First-principles data

cubic La2 O4 Sr1 (space group Fd-3m, cubic), temperature: 900, bands: hse06, doping: 21
functional: Boltzmann transport with scattering in proportion to the density of states (r2SCAN's bands fitted to HSE06's, with spin-orbit coupling)
thermoelectric power for 10²¹ electrons/cm³ at 900 K assuming a relaxation time inversely proportional to the density of states: -44 uV/K
Seebeck coefficient at 900 K and a hole concentration of 10²¹ cm⁻³ with a scattering rate proportional to the density of states: 256 uV/K